Simulation summary

Ag2 Ca1 Zn2 (space group I4/mmm), Au-on-Ag substitution (AuAg), 1 in 10 by r2SCAN+D4+SOC -> energy of substitution -0.74 eV
UReO6 (space group P4/mmm) by MACE-MPA-0 (machine-learned potential) -> enthalpy of mixing ΔH_mix from the Pm-3m end members UO3 and ReO3 82.95 meV per atom
Ge1 Os1 Sc1(10-10) surface (space group P-62m), 6.0 Å film by r2SCAN+SOC (remark: doubtful: it includes the strain energy of another functional's geometry) -> surface energy σ 2.28 J/m^2
Pt5 Ta1, (110)-cut slab, about 14 Å thick ({311} on the underlying cubic axes), with Rh for the outermost Pt by HISS -> WF 4.89 eV
Hg1 Ti1, (101)-cut slab, about 14 Å thick, with Cd for the outermost Hg by HSE06 hybrid DFT (remark: doubtful) -> WF 4.47 eV
Co2AlSi2 (space group P-3m1), Ir substituting for Al, 1 in 6 by PET-OMAD-S (machine-learned potential) -> energy of substitution 1.87 eV
Cs1 I5 Rb4(100) surface (space group Immm), 7.8 Å film by HSE06 hybrid DFT -> ⟨dNN⟩ 3.669 angstrom, height difference between the highest and lowest nuclei in the film 5.369 angstrom, shortest nearest-neighbor distance 3.603 angstrom
TaSiC2 (space group P-4m2), neutral C-on-Si antisite, 32-atom cell, from the pure elements by r2SCAN-L (remark: doubtful: it includes the strain energy of another functional's geometry) -> E_f 4.28 eV
In1 Ti8(001) surface (space group I4/mmm), 5.9 Å film by DFT (PBEsol) -> surface energy σ 1.85 J/m^2
CsYMnBr6 (space group P312), (11-20) surface, 10.5 Å film by r2SCAN meta-GGA -> surface energy σ 0.19 J/m^2
S6 Sn1 Ti1 Zr1 (space group R3), freestanding sheet, 1 layer by HISS -> calculated E_gap 1.74 eV
Ba2 Ga1 Te4 (space group P2_1/m), P-on-Te substitution (PTe) (site 2 of 3), 1 in 16 by OFR2 (remark: doubtful: it includes the strain energy of another functional's geometry) -> energy of substitution 1.88 eV
Cd2 S1 Se1(100) surface (space group Pmmn), 3.9 Å film by r2SCAN meta-GGA -> EA 4.17 eV
In1 Se3 Y4 (space group I4/mmm) by TASK -> mean density of states in a window of roughly ±0.4 eV centred on EF 0.254 states/eV per atom
Ga2Al2NP3 (space group R3m), neutral P vacancy (next to 1 Al and 3 Ga), 32-atom cell, from the pure elements by r2SCAN meta-GGA -> E_f 3.37 eV
As3 Sc4 Se1 (space group Cmmm) by HISS -> mean density of states in a window of roughly ±0.4 eV centred on EF 0.201 states/eV per atom
Sc6 Si1 Sn2 Zn6 (space group C2/m) by PET-OMat-S (machine-learned potential) -> incompressibility 78 GPa
La2 Mn2 O3 Se2(100) surface (space group I4/mmm), 6.0 Å film by r2SCAN meta-GGA (remark: not the ground state) -> surface energy σ 1.03 J/m^2
rhombohedral CrCl3, freestanding sheet, 1 layer by vdW-DF-cx -> EA 4.90 eV
Ho1 O4 V1(110) surface (space group I4_1/amd), 7.5 Å film by DFT (PBEsol) -> EA 5.95 eV
Sc2NiAl4Si2, (001) film, about 9 Å thick (on the ordered crystal's own axes), with Hf for the outermost Sc by r2SCAN meta-GGA -> mean density of states in a window of roughly ±0.2 eV centred on EF 0.447 states/eV per atom
CdI2-type SiS2 (space group P-3m1), freestanding sheet, 2 layers by rMS-RPBEl -> hole conductivity effective mass (directional harmonic mean) 0.342 m_0
SnZnTe2 (space group P63mc) by rVV10 -> min. optical phonon freq. at Γ (imag. as negative) 13.83 1/cm
In3Ga3S2Te4 (space group Cm), sheet, 2 layers by r2SCAN+D3(BJ) -> cleaving energy 0.25 J/m^2